DFT results

With r2SCAN+D3(BJ)-ATM+SOC, we obtain for In2 Mg6 N1 (Fm-3m, No. 225) a density of states within about 0.2 eV of the Fermi energy of 0.420 states/eV per atom. Calculations on Cd2 Hg1 S2 Se1 (Cmc21, No. 36) with PBEsol yield a computed band-gap energy of 0.35 eV. With PBEsol+DMFT, we obtain for Ge2 Nb1 Ta2(100) (P4/mbm, No. 127) (3.4 Å thick film) a max. long-lived d moment (PM state) of 0.453 μB, a max. instantaneous d moment of 1.795 μB and an effective mass enhancement of 1.181. With r2SCAN, we obtain for a Ga dopant on a Zn site (11-fold site) in Au1 Ir2 Zn4 (Cmmm, No. 65) (site fraction 1/16) a ΔE_sub of -0.43 eV. With HSE06, we obtain for a neutral vacant In site (site 4 of 5) in As2 Ga2 In5 Sb5 (R3m, No. 160) (calculated in a cell of 42 atoms) a density of states within about 0.4 eV of the Fermi energy of 0.177 states/eV per atom. With PBEsol, we obtain for Mg1 Ni2 Sc3 (P4/mmm, No. 123) a bulk elastic modulus of 73 GPa. Calculations on the (110) surface of Hf2Au3Cu (P4mm) (9.8 Å film) with PBEsol yield a workfunction of 4.50 eV. With mBEEF, we obtain for Ge1 La1 Ni1(100) (P4/nmm, No. 129) (10.5 Å thick film) (remark: doubtful: it includes the strain energy of another functional's geometry) a surface energy σ of 1.01 J m⁻². Calculations on Mn2Co5 (C2/m) with HSE06 yield a net magnetic moment μ of 2.26 μB/atom. Calculations on C3 Ti2 Zr2(001) (C2/m, No. 12) (5.3 Å thick film) with r2SCAN yield a computed band-gap energy of 0.00 eV. Calculations on Ag4 Bi2 Sb2 Se7 Te1 (P1, No. 1) (mid pair) with HSE06 (remark: doubtful: the cell isn't fully relaxed) yield a computed largest Eg near the Fermi energy of 0.561 eV, a computed energy of the lowest unoccupied state relative to the highest occupied state of 0.561 eV and a defect–defect interaction energy (negative if attractive) of -0.093 eV. Calculations on a Hf dopant on a Ti site in N1 Ti1 Zr3 (R-3m, No. 166) (site fraction 1/7) with PBEsol yield a ΔE_sub of -0.08 eV.